Compound & Case & Method & Remark & Result \\
\hline
Sc-doped layered hexagonal AlN (37.5% of cation sites, layers held flat) & stress-free, one quasi-random Al30Sc18N48 cell & DFT-PBEsol & not checked against measurements & ΔE relative to wurtzite 22.2 meV per formula unit \\
tetragonal (P42/nmc) Hf0.5Zr0.5O2 with uncompensated vacancies on 3.12% of the O sites & clamped to the polar phase's (111) plane at 0% biaxial strain, in its own lowest orientation, one quasi-random Hf16Zr16O62 cell & r2SCAN+rVV10 & not checked against measurements & orientationally averaged ε$_∞$ 5.35 \\
a Si vacancy near the interface of SiO2 on the polar faces of 4H-SiC & 3.8 Å into the 4H-SiC from interface 2, the C face, (000-1), of 4H-SiC against SiO2, at a site bonded to 4 C, Fermi level at the VBM of 4H-SiC, against Si & HISS & one site in one model; the defect moves or rebonds away from this site; not checked against measurements & E$_{form}$(q = +2) 4.23 eV; E$_{form}$(q = +1) 5.65 eV; E$_{form}$(q = 0) 7.87 eV \\
*CH$_3$CH(CH$_3$)NCHCHNC(CH)CH$_3$ → *CH$_3$CH(CH$_3$)NCCHNC(CH)CH$_3$ + *H on the Al/Co-terminated CoAl(110) facet & - & rev-vdW-DF2 & this method missed its lab check; the program warned about an electronic state & activation barrier relative to the adsorbed reactant 0.80 eV \\